{"compound": "bare InP(110)", "system": "C atom (in CH3; bonded to 3 H, and to In of the surface) of the adsorbed product of the step AlMe3 → AlMe2* + Me*, coverage 0.68 per nm²", "method": "r2SCAN on r2SCAN+rVV10 geometries", "remark": "the product may have lower forms", "Q_Bader of C (ground state) [e]": -0.28, "Q_Bader of C (final state, incl. core-hole charge) [e]": -1.21, "increase in the adsorbate's Bader electron population with the core hole (an overestimate of the charge transfer)": 0.44}
{"compound": "monoclinic (P21/c) Hf0.5Zr0.5O2 with Sc on 12.5% of the cation sites and Mo on 6.25% of the cation sites", "system": "stress-free, one quasi-random Hf13Zr13Sc4Mo2O64 cell", "method": "r2SCAN+rVV10", "lattice parameter β of the monoclinic cell [deg]": 99.1, "cell volume normalised by the number of cation sites [Å^3]": 34.21}